Calculated properties

At the PBEsol on HSE06 geometries level, zirconium on the silicon site complexed with carbon on the silicon site in quartz (SiO<sub>2</sub>) in P3<sub>2</sub>21 (charge +1, spin 1/2, about C1 symmetry, nucleus: O with 1 Si at 1.68 Å, with the most spin) shows an isotropic part of the ¹⁷O hyperfine tensor of -23.6 MHz, an A<sub>dip</sub>(¹⁷O) (A∥ = A<sub>iso</sub> + 2A_dip) of -114 MHz, an electric quadrupole interaction constant eQV_zz/h of O-17 of -12.8 MHz and a N↑ − N↓ in the atom's Voronoi cell of 0.784 electrons.

According to HSE06, Zn on La's site in hexagonal La2O3 in P-3m1 (charge -2, spin 1/2, about Cs symmetry, nucleus: O with 4 La at 2.35 to 2.41 Å, 3.75 Å from the atom with the most spin) (remark: this charge is never the stable one) has a smallest-magnitude principal value of the ¹⁷O hyperfine tensor of -3.70 MHz, a ¹⁷O principal hyperfine coupling constant (middle by magnitude) of -3.72 MHz, an oxygen-17 hyperfine interaction tensor eigenvalue farthest from zero of -14.1 MHz and a core-polarization contribution to the ¹⁷O isotropic hyperfine coupling constant of 2.70 MHz.

At the rev-vdW-DF2 level, HCO adsorbed on Mo(110) with a precoverage of 2.9 (CH<sub>3</sub>)<sub>3</sub>CN nm⁻² (lateral cell area: 1.75 nm²) shows a minimum bond length from adsorbed-species carbon to surface molybdenum of 2.12 angstrom, a minimum bond length from adsorbed-species oxygen to surface molybdenum of 2.11 angstrom, a C–H bond distance in the adsorbate of 1.10 angstrom and a C–O bond distance in the adsorbate of 1.43 angstrom.

At the PBEsol ΔSCF on r2SCAN+rVV10 geometries level, an S atom (bonded to 2 H, and to Hf of the surface; donating an H bond to O) of intact adsorbed H2S on aminated (001) surface of monoclinic HfO<sub>2</sub> with 3.8 bridging NH<sub>2</sub> and 3.8 bridging OH groups per nm² (adsorption density 0.95 nm⁻²) (remark: not checked against measurements; the surface is metastable, as it has a lower form) shows a ΔE<sub>B</sub>(S 2p3/2) relative to S bound to 2 H in H<sub>2</sub>S(g) of -1.83 eV.